DFT results

- CeNi2P2Sr (space group P-3m1, No. 164): r2SCAN calculated band gap 0.0 eV
- AlSiZr2 (space group P2_1/m, No. 11): r2SCAN calculated band gap 0.0 eV
- LaLi2Se4Y (space group P2/m, No. 10): HSE06 calculated band gap 2.4 eV
- AgBiMo4O14 (space group I4): GW (G₀W₀@r2SCAN) calculated band gap 4.6 eV
- CuGeSc (space group P6_3mc, No. 186): HSE06 calculated band gap 0.0 eV
- CaPd (space group Pnma, No. 62): r2SCAN calculated band gap 0.0 eV
- Bi2SbSe3 (space group P-3m1, No. 164): HSE06 calculated band gap 0.0 eV
- Cl4KRb2Tl (space group P2/m, No. 10): HSE06 calculated band gap 5.0 eV